DFT (r2SCAN) predicts that MgAl2S4 in Pnma (at 600 K) has a cubic forces at classical thermal displacements percent of harmonic of 23, a four phonon percent of heat carrying phonons scattering of 9 and a tunnelling percent of conductivity of 20. DFT (r2SCAN) predicts that tetragonal La2CaS2F4 in I4/mmm, #139 has a nearest neighbours (Ca–F) of 2.39 Å, a nearest neighbours (La–F) of 2.58 Å and a nearest neighbours (La–S) of 2.95 Å. DFT (r2SCAN) predicts that trigonal Ag2InAlO4 (silver indium aluminum oxide) in P-3m1, #164 (absolute temperature 300 K) has a lattice thermal conductivity (a) of 14 W/(m K), a lattice thermal conductivity (b) of 14 W/(m K) and a lattice thermal conductivity (c) of 18 W/(m K). DFT (r2SCAN) gives trigonal Ba3Ge6O9N4 in P3, #143 a static dielectric constant of 10.7. r²SCAN+rVV10 gives Ba2TmInSe5 in Cmc21 a highest phonon frequency of 252 cm-1, a highest longitudinal phonon frequency at gamma of 252 cm-1, a mean phonon frequency of 118 cm-1, a Debye temperature of the mean phonon frequency of 225 K, a widest phonon gap of 17 cm-1 and a zero point energy of 21.9 meV/atom. r²SCAN + spin-orbit coupling gives electrons in AgBiZnO4 in Imma (remark: The undoped crystal's own electrons and holes change the coefficient by 10 μV/K or more up to 10²⁰ per cm³ at 300 K, up to 10²⁰ at 600 K and up to 10²⁰ at 900 K, and the second set's often at heavier doping and lower temperature too. Those values hang on the overlap, and on giving electrons and holes the same relaxation time. r2SCAN can close a real gap. HSE06 gives these bands a gap of 0.37 eV) a Seebeck coefficient at 900 K (doping 1e+18 per cm³) of -69 μV/K, a Seebeck coefficient at 900 K (doping 1e+19 per cm³) of -70 μV/K, a Seebeck coefficient at 900 K (doping 1e+20 per cm³) of -71 μV/K and a Seebeck coefficient at 900 K (doping 1e+21 per cm³) of -51 μV/K. r²SCAN + spin-orbit coupling gives electron carriers in monoclinic SnHgCu2TeS3 in Cm, #8 (remark: The undoped crystal's own electrons and holes change the coefficient by 10 μV/K or more up to 10¹⁸ per cm³ at 300 K, up to 10¹⁹ at 600 K and up to 10²⁰ at 900 K, and the second set's often at heavier doping and lower temperature too. Those values hang on the gap, and on giving electrons and holes the same relaxation time. r2SCAN usually makes a gap too narrow. HSE06 gives these bands a gap of 0.51 eV) a Seebeck coefficient at 600 K (doping 1e+18 per cm³) of -70 μV/K, a Seebeck coefficient at 600 K (doping 1e+19 per cm³) of -102 μV/K and a Seebeck coefficient at 600 K (doping 1e+20 per cm³) of -87 μV/K. HSE06 + spin-orbit coupling predicts that electron carriers in monoclinic Au3P11 (gold phosphide) in Cm, #8 has a Seebeck coefficient at 900 K (doping 1e+18 per cm³) of -648 μV/K, a Seebeck coefficient at 900 K (doping 1e+19 per cm³) of -477 μV/K, a Seebeck coefficient at 900 K (doping 1e+20 per cm³) of -282 μV/K and a Seebeck coefficient at 900 K (doping 1e+21 per cm³) of -106 μV/K.